Calculated properties

WMoRuNi in Pmm2; HISS+SOC; density of states within about 0.2 eV of the Fermi level: 0.590 states/eV per atom; mean Fermi velocity: 4.384 10⁵ m/s
HfTaNbRu3 in No. 99; vdW-DF-C09; density of states within about 0.2 eV of the Fermi level: 0.859 states/eV per atom
C49 HfGe2, -0.75% (001) biaxial strain; GGA-PBEsol; density of states within about 0.2 eV of the Fermi level: 0.262 states/eV per atom; energy relative to the unstrained cell: 1.216 meV/atom; mean in-plane stress, positive in tension: -1.549 GPa
V2NbC2 in C2/c; rev-vdW-DF2; density of states within about 0.2 eV of the Fermi level: 0.554 states/eV per atom
TiV2C2 in No. 71; r²SCAN; density of states within about 0.2 eV of the Fermi level: 0.379 states/eV per atom
W2TiSe4Te2 in No. 156, keeping the W2CrSe4Te2 lattice; r2SCAN+rVV10; density of states within about 0.2 eV of the Fermi level: 0.418 states/eV per atom
InAl3N2As2 in No. 156, under 10 GPa pressure; GGA-PBEsol; density of states within about 0.2 eV of the Fermi level: 0.087 states/eV per atom
MgSc2CAs in No. 123, keeping the MgSc2CSb lattice; GGA-PBEsol; density of states within about 0.2 eV of the Fermi level: 0.427 states/eV per atom; Drude plasma energy (mean over directions): 3.319 eV; Drude plasma energy (in the basal plane): 3.150 eV; Drude plasma energy (along c): 3.634 eV; resistivity times mean free path, ρλ (mean over directions): 19.58 10⁻¹⁶ Ω m²; resistivity times mean free path, ρλ (in the basal plane): 20.54 10⁻¹⁶ Ω m²
ScTiAl6 in No. 187; MS1; density of states within about 0.2 eV of the Fermi level: 0.369 states/eV per atom
IrIn6 in No. 123; HSE06 (remark: doubtful); density of states within about 0.2 eV of the Fermi level: 0.432 states/eV per atom
LaAuZn2Sn in No. 107, keeping the SrAuZn2Sn lattice; r²SCAN; density of states within about 0.2 eV of the Fermi level: 0.395 states/eV per atom; Drude plasma energy (mean over directions): 4.878 eV; Drude plasma energy (in the basal plane): 4.902 eV; Drude plasma energy (along c): 4.828 eV; resistivity times mean free path, ρλ (mean over directions): 15.48 10⁻¹⁶ Ω m²; resistivity times mean free path, ρλ (in the basal plane): 14.58 10⁻¹⁶ Ω m²
AlB2-type NbB2 in No. 191; MS2; density of states within about 0.2 eV of the Fermi level: 0.343 states/eV per atom; mean Fermi velocity: 8.444 10⁵ m/s
V4NiPd in Cmmm, -3% biaxial strain in the (001) plane; LDA; density of states within about 0.2 eV of the Fermi level: 1.031 states/eV per atom
PtNi2Si4 in No. 166, under 9 GPa pressure; r2SCAN+rVV10; density of states within about 0.2 eV of the Fermi level: 0.243 states/eV per atom
Pt3Au2 in No. 166, [11-20], [0001] shear strain component = +4.5%; LDA; density of states within about 0.2 eV of the Fermi level: 1.008 states/eV per atom
ZrNbGe2Sb2 in P4mm, -3% biaxial strain in the (001) plane; HSE06; density of states within about 0.2 eV of the Fermi level: 0.197 states/eV per atom; energy relative to the unstrained cell: 30.28 meV/atom; mean in-plane stress, positive in tension: -8.507 GPa